Q: What does transition-state theory on rev-vdW-DF2//r2SCAN+rVV10 give for (cyclopentadienyl)tris(dimethylamido)hafnium adsorbed on a full inhibitor layer of 3-hexyne (bound by hexyne → C6H9* + ½ H2; 3.2 per nm²), less one molecule per cell, on bare Ru(0001) surface (1.57 nm² cell, gas at 10 Pa) (remark: not checked against measurements; with estimated vibrations)?
A: The log10 of the equilibrium fractional coverage by the intact molecule, ignoring reactions (250 °C) is -9.9.

Task: estimate the transition-state theory on optB88-vdW//r2SCAN+rVV10 result for tricarbonyl(trimethylenemethane)ruthenium adsorbed on a full inhibitor layer of tris(dimethylamino)(methyl)silane (bound by SiMe(NMe2)3 + H* → SiC5H15N2* + C2H7N; 1.4 per nm²), less one molecule per cell, on a-SiO2 with a surface OH coverage of 4.1 per nm² (1.45 nm² cell, gas at 10 Pa) (remark: not checked against measurements; one patch of a glass that a learned potential made; the slab has a lower form; with estimated vibrations).
Answer: log10 of the equilibrium fractional coverage by the intact molecule, ignoring reactions (250 °C) -5.0